DFT results

r2SCAN meta-GGA predicts that anatase TiO2 (I41/amd) with Si on 1.56% of the Ti sites (4.6×10²⁰ cm⁻³) (periodic array of neutral dopants, at the undoped r2SCAN lattice, no spin-orbit coupling) (remark: not checked against measurements) has a number of free charge carriers in the host bands per impurity atom of 0.00.